First-principles data

At the vdW-DF-cx level, K4ZnHgCl8 (Pm) shows an electron effective mass of 0.82 electron masses. According to DFT (LDA), Ag1 K1 O1 (No. 139) has an electron effective mass of 0.55 electron masses. According to AM05, Al1 Bi1 O3 (No. 160) (-0.75% uniaxial strain along [11-20]) has an electron effective mass of 0.30 electron masses. According to DFT (LDA), ordered Sc0.6In0.2Al0.2N (No. 160) has an electron effective mass of 0.46 electron masses. At the PBE+D3(BJ) level, Al1 Br2 Cl2 Cu1 (No. 8) shows an electron effective mass of 0.40 electron masses. At the GLLB-SC level, half-Heusler TaFeSb (+1.5% uniaxial strain along [110]) (remark: doubtful) shows an electron effective mass of 0.38 electron masses. At the PBE+D3(BJ) level, Ga5 In1 S2 Se4 (No. 8) (+3.6% biaxial strain in the (100) plane) shows an electron effective mass of 0.12 electron masses. At the DFT-PBEsol level, ordered Ge0.25Si0.75O2 (No. 47) (at 10 GPa) shows an electron effective mass of 0.46 electron masses.